First-principles data

| formula | symmetry | method | volume per atom [Å³/atom] |
|---|---|---|---|
| trigonal AuGa₂Bi | #164 | PBE | 24 |
| monoclinic Li₃MgNi₄O₈ | #10 | r2SCAN | 9 |
| trigonal LiVMoCl₆ | #149 | r²SCAN+U | 24 |
| cubic Zr₄Pt₂N | #227 | r2SCAN | 18 |